Within GGA-PBEsol, MnNi3S4 in P-43m is found to have a bulk modulus of 76 GPa.
K2Li2PtO4 in #12 was studied in r²SCAN, where its static dielectric constant equals 9.
Within rev-vdW-DF2, Ag3HF2 in #164 is found to have a density of states within about 0.2 eV of the Fermi level of 0.093 states/eV per atom.
Ni7Al in #139 was studied in r²SCAN, where its volume equals 11 Å³ per atom.